DFT results

According to r2SCAN+rVV10, the reaction O-H* + Ru(tmm)(CO)3 → O-Ru(CO)3(tmm·H)* (Ru(tmm)(CO)3 = tricarbonyl(trimethylenemethane)ruthenium) at a full inhibitor layer of aniline (bound by aniline → C6H6N* + H*; 1.4 per nm²) on dried non-crystalline SiO2 featuring exposed, strained Si sites and free OH groups at an areal density of 1.4 nm⁻² (1.45 nm² cell) (remark: not checked against measurements; one patch of a glass that a learned potential made; the slab has a lower form) has a reaction energy from the separated reactants to the adsorbed products of -0.62 eV. According to HISS, O-vacancy defect in a-In-Ga-Zn-O of metal composition In:Ga:Zn = 3:2:1 (atomic) (Fermi level at the conduction band minimum, against ½O2) (remark: a learned potential made the glass; not checked against measurements) has a standard deviation over samples of the formation energy at the most stable site, charge +2 of 0.28 eV and a standard deviation over samples of the formation energy at the most stable site, charge 0 of 0.36 eV. At the rev-vdW-DF2//r2SCAN+rVV10 level, the reaction Ga(TMEDA)* + 3 F* → Ga vacancy + GaF3(TMEDA)(g) (TMEDA = tetramethylethylenediamine) at a top Ga atom (originally bonded to 3 F and 2 O) on fluorinated β-Ga2O3(010), θ(F) = 11.6 nm⁻² (1.37 nm² cell) (remark: not checked against measurements; the surface is metastable, as it has a lower form) shows a ΔE_des of the etch product of 4.34 eV. At the B2GP-PLYP-D3(BJ)//ωB97X-D3(BJ) level, the gas-phase dissociative ionization e⁻ + Mo(CO)2(NO) → Mo(CO)(NO)⁺ + CO + 2 e⁻ (remark: not checked against measurements; spin-contaminated) shows a 0 K thermochemical limit for the reaction of 9.09 eV. According to r2SCAN+rVV10, a free-standing (101) film of 10 cation layers cut from rutile (P42/mnm) SnO2 (bare) (remark: not checked against measurements) has an average bond length d_avg of surface O coordinated to 2 metal atoms of 1.99 angstrom, an avg. Bader charge of surface O (CN = 2) of -1.20 e, an average bond length d_avg of surface O coordinated to 3 metal atoms of 2.13 angstrom and an avg. Bader charge of surface O (CN = 3) of -1.26 e. At the r2SCAN meta-GGA level, polar orthorhombic (Pca21) Hf0.5Zr0.5O2 with Sm on 12.5% of the cation sites and compensating vacancies on 3.12% of the O sites (stress-free, one quasi-random Hf14Zr14Sm4O62 cell) (remark: not checked against measurements; the polar phase is strongly distorted) shows an average high-frequency dielectric constant ε∞ of 4.76. At the HSE06 (relaxed in HSE06) level, an interstitial O2 molecule in amorphous In-Ga-Zn oxide (In:Ga:Zn = 2:1:2) (at a site beside a void where it rests at charge 0 as a triplet O2 molecule, with O bonded to no metal, and O bonded to Zn at 2.32 Å) (remark: a learned potential made the glass; not checked against measurements, and a related check on crystals missed; one site in one model) shows a (0/-2) CTL below the CBM of 0.66 eV. According to rev-vdW-DF2//r2SCAN+rVV10, (benzene)(1,3-cyclohexadiene)ruthenium adsorbed on amorphous Al2O3 with 7.2 OH/nm² (1.11 nm² cell) (remark: not checked against measurements; includes a surface proton's move; one patch of a glass that a learned potential made; the slab has a lower form) has a molecular E_ads, negative for exothermic adsorption of -0.81 eV. At the ωB97M-V//ωB97X-D3(BJ) level, the loss of O⁻ from RuO2H2 on gas-phase electron attachment to leave neutral Ru(O)H2 (remark: not checked against measurements; unsure, as CCSD(T) disagrees) shows a 0 K thermochemical limit for the reaction of 3.61 eV. According to r2SCAN meta-GGA, an O atom (bonded to 1 In, 1 Ga and 2 Zn; 2.57 Å from the defect) at interstitial H (charge -1; as H on metal; nearest metals Zn at 1.8 Å, Zn at 2.0 Å, Ga at 2.0 Å, Ga at 2.8 Å and Zn at 3.1 Å) in a-InGaZnO4 (cooling rate 3 K/ps) (remark: not checked against measurements; a learned potential made the glass; usually not the lowest form at this charge; without the cell's charged background, about 0.2 eV higher per unit of positive charge; with the core hole its sign may differ) has an O 1s XPS binding energy shift (initial-state approximation) referenced to the mean of all O sites in the defect-free film of -0.31 eV and a change in the atom's initial-state O 1s binding energy on introducing the defect of -0.23 eV. According to r2SCAN on HSE06 geometries, Ti substituting for Si in 4H-SiC (P63mc, No. 186) (4H polytype, charge -1, spin 1/2, on the quasi-cubic site of Si, about C1 symmetry, nucleus: Ti with 4 C at 2.02 to 2.12 Å, part of the defect and with the most spin) (remark: not fully relaxed; sensitive to the k-mesh) has a Voronoi spin population of the atom of 0.716 electrons. According to PBEsol + defect scattering theory, N substituting for Si in an off-center position in tetragonal WSi2 (I4/mmm, No. 139) (remark: not checked against measurements; only the initial slope, as a whole at.% may add far less; may not be converged with the cell's size) has an isotropic average of the dilute-limit defect resistivity per at.% of 18.1 μΩ cm per at.%. At the HSE06 ΔSCF level, a Si atom (bonded to 3 O at 1.62 Å and 1 Si at 2.41 Å; 1.3 Å from the defect's centre; 3.1 Å into the amorphous SiO2 from the interface) at an O vacancy (charge 0; 2.1 Å into the amorphous SiO2 from the interface) in a stack of o-Hf0.5Zr0.5O2(100) on a-SiO2 (remark: atoms' shifts narrowly missed their lab check; one small model of the interface; the alloy is an ordered stand-in; the frozen core made Si's shifts 12% too large in test molecules) shows a ΔBE(Si 2p) vs. the interior mean of defect-free amorphous SiO2 of -0.46 eV. At the r2SCAN-D4//ωB97X-D3(BJ) level, the MoO2Cl⁻ + NH2 channel of dissociative attachment to MoO2Cl(NH2) in the gas phase (remark: not checked against measurements; a ground state's spin is unsure) shows a 0 K thermochemical limit for the reaction of 1.60 eV. At the transition-state theory with Eckart tunneling on PW6B95-D3(BJ)//ωB97X-D3(BJ) level, the gas-phase oxidative addition Pt(CH3)2(cod) + Si2H6 → Pt(SiH3)2(CH3)2(cod) (cod: 1,5-cyclooctadiene) (remark: the same calculation in ωB97M-V missed its lab check on rates; may be far slower at low pressure) shows a log10(k∞/cm³ molecule⁻¹ s⁻¹) at 100 °C of -25.0, a log10(k∞/cm³ molecule⁻¹ s⁻¹) at 200 °C of -23.0, a log10(k∞/cm³ molecule⁻¹ s⁻¹) at 300 °C of -21.7 and a log10(k∞/cm³ molecule⁻¹ s⁻¹) at 400 °C of -20.8. According to CCSD(T)//ωB97X-D3(BJ), ReOCl2 → ReOCl + Cl (gas phase) (remark: not checked against measurements; some of this molecule's thresholds have a large triples correction) has a dissociation energy at 0 K of 4.26 eV.